When a freestanding sheet of InS (2L, θ = 180°, S atop In) is calculated with vdW-DF-cx, the E_vac − E_VBM is 6.00 eV.